Task: estimate the LDA result for Mo2IrZn (space group P4/mmm).
Answer: density of states within about 0.2 eV of the Fermi level 0.882 states/eV per atom and mean Fermi velocity 3.752 10⁵ m/s